With r2SCAN+rVV10+SOC, we obtain for intermetallic TaIr5 [#65] (+0.75% biaxial strain parallel to (001)) an average DOS within approximately ±0.2 eV of the Fermi level of 0.565 states/eV per atom, an energy difference ΔE with respect to the unstrained lattice of 3.041 meV per atom and a half-trace of the in-plane stress tensor (compression negative) of 4.506 GPa.
With LDA, we obtain for TaTiW3 [I4mm] a calculated energy gap of 0.00 eV.
With evGW@r2SCAN, we obtain for Sc2Hf2O7 [C2/m] (on the lattice of In2Hf2O7) a calculated minimum direct band gap of 6.808 eV.
Calculations on NOCl [P21/c] (at 2 GPa) with rVV10 (remark: without LO-TO splitting) yield a highest-frequency Γ mode without LO–TO splitting of 1905 cm-1.
Calculations on CaMgSbI [R-3m] with rVV10 yield a bulk elastic modulus of 25 GPa.
Calculations on Ta6CN2 [P312] with PET-OMAD-S (machine-learned potential) yield a bulk elastic modulus of 264 GPa.
Calculations on R-Nb2O5 [#12] (under uniaxial strain of +2% in the [010] direction) with r²SCAN yield a static k value of 25.9. In the lab, unstrained Nb2O5 (amorphous) shows a static permittivity of 41.4 (ac value).
With r2SCAN+SOC, we obtain for NaTlCaS2 [C2/m] a cell volume per atom of 25.7 Å³/atom.